We ran r2SCAN+rVV10 on the reaction HfCp2Cl2 → Hf(C5H5)Cl2* + C5H5* (HfCp2Cl2 = dichlorobis(cyclopentadienyl)hafnium) on bare cubic TaN(100), distorted (1.54 nm² cell) (remark: a structure isn't fully relaxed; the ideal slab's distortion is peculiar to this cell; the saddle covers only part of the step) and found that its smallest of the 5 scissile hafnium–carbon bond distances at the transition state is 2.84 Å, its longest of the 5 scissile Hf–C bond lengths in the TS geometry is 4.66 Å and its TS imaginary frequency (lower bound) is 40 cm^-1.